Simulation summary

the gas-phase reaction Al(mmp)3 → Al(mmp)2 + mmp (mmp: 1-methoxy-2-methyl-2-propoxo) was studied in PBE0-D3(BJ), where its shortest Al-O distance to the leaving ligand in the reactant equals 1.711 Å, its longest Al–O distance to the leaving group in the reactant equals 3.557 Å, its Wiberg-Mayer bond order to the leaving group (total) equals 0.70, its k_rel (relaxed force constant) of the bond undergoing dissociation equals 338 N/m, its atoms-in-molecules (AIM) charge on the leaving ligand in the reactant equals -0.85 e and its D_e to unrelaxed fragments equals 521 kJ mol⁻¹.